Computed values

At the DFT (PBEsol) level, polar o-HfO2 with 3.12% of the cations replaced by Sr and 1.56% of the O sites left vacant as compensation ((001) film at -3% biaxial strain, one quasi-random Hf31SrO63 cell, uniform polarization reversal through the tetragonal structure) (remark: the same calculation in r2SCAN+rVV10 missed its lab check; real films switch at far lower fields) shows an intrinsic Ec from the steepest slope of the path (forward) of 17.0 MV/cm and an intrinsic switching field from the maximum slope of the energy path, backward of 8.8 MV/cm.

At the DFT (r2SCAN) level, polar orthorhombic (Pca21) HfO2 with Ba on 3.12% of the cation sites and compensating vacancies on 1.56% of the O sites ((111) film at 0% biaxial strain, one quasi-random Hf31BaO63 cell, uniform polarization reversal with the polar and spacer layers swapping roles) (remark: the same calculation in r2SCAN+rVV10 missed its lab check; another path to the same state is lower; real films switch at far lower fields) shows an intrinsic Ec from the steepest slope of the path (forward) of 12.6 MV/cm and an intrinsic switching field from the maximum slope of the energy path, backward of 9.3 MV/cm.

According to DFT (LDA), polar orthorhombic (Pca21) ZrO2 with La on 6.25% of the cation sites, compensating vacancies on 1.56% of the O sites and uncompensated vacancies on 1.56% of the O sites (stress-free, one quasi-random Zr30La2O62 cell, uniform polarization reversal with the polar and spacer layers swapping roles) (remark: the same calculation in r2SCAN+rVV10 missed its lab check; real films switch at far lower fields) has an intrinsic Ec from the steepest slope of the path (forward) of 7.0 MV/cm and an intrinsic switching field from the maximum slope of the energy path, backward of 2.7 MV/cm.

At the DFT (PBEsol) level, polar o-HfO2 co-doped on the cation sublattice with Sc (3.12%) and Ta (3.12%) (stress-free, one quasi-random Hf30ScTaO64 cell, uniform polarization reversal with the polar and spacer layers swapping roles) (remark: the same calculation in r2SCAN+rVV10 missed its lab check; real films switch at far lower fields) shows an intrinsic Ec from the steepest slope of the path (forward) of 15.8 MV/cm and an intrinsic switching field from the maximum slope of the energy path, backward of 15.7 MV/cm.

According to DFT (r2SCAN), polar orthorhombic (Pca21) Hf0.5Zr0.5O2 with Al on 6.25% of the cation sites and compensating vacancies on 1.56% of the O sites ((111) film at +2% biaxial strain, one quasi-random Hf15Zr15Al2O63 cell, uniform polarization reversal with oxygen crossing the cation planes, through Pbcm) (remark: the same calculation in r2SCAN+rVV10 missed its lab check; real films switch at far lower fields) has an intrinsic Ec from the steepest slope of the path (forward) of 14.4 MV/cm and an intrinsic switching field from the maximum slope of the energy path, backward of 16.2 MV/cm.

According to DFT (PBEsol), polar o-HfO2 co-doped on the cation sublattice with In (12.5%) and Nb (12.5%) (stress-free, one quasi-random Hf24In4Nb4O64 cell, uniform polarization reversal with oxygen crossing the cation planes, through Pbcm) (remark: the same calculation in r2SCAN+rVV10 missed its lab check; real films switch at far lower fields) has an intrinsic Ec from the steepest slope of the path (forward) of 18.0 MV/cm and an intrinsic switching field from the maximum slope of the energy path, backward of 16.5 MV/cm.

At the DFT (PBEsol) level, orthorhombic Pca2₁ HfO2 ((101) film at -3% biaxial strain, uniform polarization reversal with oxygen crossing the cation planes, through Pbcm) (remark: the same calculation in r2SCAN+rVV10 missed its lab check; real films switch at far lower fields) shows an intrinsic Ec from the steepest slope of the path (forward) of 15.1 MV/cm and an intrinsic switching field from the maximum slope of the energy path, backward of 15.1 MV/cm.

According to DFT (r2SCAN), polar orthorhombic (Pca21) ZrO2 with Ti on 6.25% of the cation sites ((111) film at +2% biaxial strain, one quasi-random Zr30Ti2O64 cell, uniform polarization reversal through the tetragonal structure) (remark: the same calculation in r2SCAN+rVV10 missed its lab check; real films switch at far lower fields) has an intrinsic Ec from the steepest slope of the path (forward) of 8.0 MV/cm and an intrinsic switching field from the maximum slope of the energy path, backward of 7.0 MV/cm.

According to r²SCAN+rVV10, orthorhombic Pca2₁ Hf0.5Zr0.5O2 (stress-free, one quasi-random Hf16Zr16O64 cell, uniform polarization reversal through the tetragonal structure) (remark: this method missed its lab check; real films switch at far lower fields) has an intrinsic Ec from the steepest slope of the path (forward) of 14.9 MV/cm and an intrinsic switching field from the maximum slope of the energy path, backward of 15.0 MV/cm.

At the DFT (r2SCAN) level, polar o-Hf0.5Zr0.5O2 with 3.12% of the cations replaced by Ca and 1.56% of the O sites left vacant as compensation ((001) film at 0% biaxial strain, one quasi-random Zr16Hf15CaO63 cell, uniform polarization reversal with oxygen crossing the cation planes, through Pbcm) (remark: the same calculation in r2SCAN+rVV10 missed its lab check; real films switch at far lower fields) shows an intrinsic Ec from the steepest slope of the path (forward) of 17.7 MV/cm and an intrinsic switching field from the maximum slope of the energy path, backward of 17.7 MV/cm.

According to DFT (r2SCAN), polar o-Hf0.5Zr0.5O2 with 12.5% of the cations replaced by Nd and 3.12% of the O sites left vacant as compensation (stress-free, one quasi-random Hf14Zr14Nd4O62 cell, uniform polarization reversal with oxygen crossing the cation planes, through Pbcm) (remark: the same calculation in r2SCAN+rVV10 missed its lab check; real films switch at far lower fields) has an intrinsic Ec from the steepest slope of the path (forward) of 20.0 MV/cm and an intrinsic switching field from the maximum slope of the energy path, backward of 31.1 MV/cm.

According to r²SCAN+rVV10, Si-alloyed polar Pca2₁ Hf0.5Zr0.5O2 with Si on 6.25% of cation sites ((001) film at -3% biaxial strain, one quasi-random Hf15Zr15Si2O64 cell, uniform polarization reversal with oxygen crossing the cation planes, through Pbcm) (remark: this method missed its lab check; real films switch at far lower fields) has an intrinsic Ec from the steepest slope of the path (forward) of 25.5 MV/cm and an intrinsic switching field from the maximum slope of the energy path, backward of 19.7 MV/cm.